First-principles data

Calculations on the reaction Ru(tmm)(CO)3 → Ru(tmm)(CO)2* + CO (Ru(tmm)(CO)3 = tricarbonyl(trimethylenemethane)ruthenium) on amorphous SiO$_2$ surface with 4.1 F atoms per nm² (1.45 nm² cell) with r2SCAN+rVV10 (remark: not checked against measurements; one patch of a glass that a learned potential made; the slab has a lower form) yield an energy change of reaction from isolated reactants to adsorbed products of 1.16 eV, a reaction energy between isolated reactants and isolated products of 1.31 eV and a gaseous product desorption energy of 0.16 eV.
With optB88-vdW//r2SCAN+rVV10, we obtain for the reaction HfCl4 → HfCl3* + Cl* at a full inhibitor layer of butylamine (bound by BuNH2 → C4H10N* + ½ H2; 6.1 per nm²) on bare Cu(111) (1.48 nm² cell) (remark: not checked against measurements; a product has no bond to the surface, and might desorb; includes a rearrangement of the surface; the inhibitors move aside, over an unknown barrier) an energy change of reaction from isolated reactants to adsorbed products of -0.99 eV.
Calculations on the reaction Ni(CH2CHCH2)(Cp)* → Ni(cyclo[CCHCHCHCH])(CH2CHCH2)* + H* on Ni(111) with RPBE//rev-vdW-DF2 (remark: this method puts whole depositions too far uphill) yield a surface reaction energy ΔE, each adsorbate in its own cell of -1.18 eV.
With rev-vdW-DF2//r2SCAN+rVV10, we obtain for the reaction iPrOH → OiPr* + H* (by O-H scission; iPrOH = isopropanol) on bare Ru(0001) (1.01 nm² cell) (remark: not checked against measurements) an energy change of reaction from isolated reactants to adsorbed products of -1.66 eV.
Calculations on scission of chemisorbed RuF5 into adsorbed RuF4 and adsorbed F on CsCl-type RuSi(110) with Ru/Si termination with RPBE//rev-vdW-DF2 (remark: this method puts whole depositions too far uphill) yield a surface reaction energy ΔE, each adsorbate in its own cell of -0.36 eV.
Calculations on the reaction Al-O + H2S → Al-SH + H-O of one molecule with one Al-O bond in amorphous Al$_2$O$_3$ network (at one 1.82 Å bond picked as typical, with the attacked Al bonded to 5 O, and the leaving O to 3 Al at angles of 118° and 132° to the bond) with r2SCAN on r2SCAN+rVV10 geometries (remark: the same calculation in r2SCAN+rVV10 missed its lab check on reaction energies; a learned potential made the glass; other bonds change too; the search is unsure in glasses with a metal; the attacked bond doesn't fully break; includes a lasting rearrangement of the glass) yield a reaction energy ΔE referenced to the isolated molecule and the bare glass, negative if favorable of 3.39 eV.
With optB88-vdW//r2SCAN+rVV10, we obtain for the reaction Zr(NMe2)4 → Zr(NMe2)3* + NMe2* (with further changes of bonds; Zr(NMe2)4 = tetrakis(dimethylamido)zirconium) on Cu$_2$O(100) with a bridging OH density of 5.6 nm⁻², as a model of the native oxide on Cu (1.43 nm² cell) (remark: not checked against measurements; other bonds change too) a reaction energy to the adsorbed products relative to the separated reactants (annealed surface) of -1.94 eV.
Calculations on the reaction [C2H3O2]* + HfCp(OMe)3 → OMe* + [C2H3O2]Hf(C5H5)(OMe)2 (HfCp(OMe)3 = (cyclopentadienyl)trimethoxohafnium) at a full inhibitor layer of acetic acid (bound by AcOH + NH2* → C2H3O2* + NH3; 4.3 per nm²) on amorphous Si$_3$N$_4$ with surface densities of 4.3 NH$_2$ and 4.3 NH per nm² (1.16 nm² cell) with HSE06-D3(BJ)//r2SCAN+rVV10 (remark: not checked against measurements; its edge-sharing tetrahedra may be unusually reactive; one patch of a glass that a learned potential made; the by-product is still bonded; the slab has a lower form) yield an energy of the intermediate complex still containing the by-product with respect to the isolated reactants of 0.31 eV.
With optB88-vdW//rev-vdW-DF2, we obtain for the reaction AlCpI* → AlI* + (Cp)* on Al-terminated γ-TiAl(110) (remark: this method puts whole depositions too far uphill) a surface reaction energy ΔE, each adsorbate in its own cell of 0.19 eV.
Calculations on SiI$_2$CH$_2$CHCH$_2$(ads) → SiICH$_2$CHCH$_2$(ads) + I(ads) on Ni-terminated δ-Ni$_2$Si(100) (axes b < a < c) with RPBE//rev-vdW-DF2 (remark: not checked against measurements) yield a surface reaction energy ΔE, each adsorbate in its own cell of -0.33 eV.
With r2SCAN+rVV10, we obtain for the reaction Mo(CO)6 → Mo(CO)5* + CO* on W(110) (clean surface) (1.13 nm² cell) (remark: not checked against measurements) a reaction energy to the adsorbed products relative to the separated reactants (annealed surface) of -6.22 eV.
Calculations on the reaction CHCHC* → CCHC* + H* on Al-terminated Al3Ta(110) with optB88-vdW//rev-vdW-DF2 (remark: not checked against measurements) yield a surface reaction energy ΔE, each adsorbate in its own cell of 0.67 eV.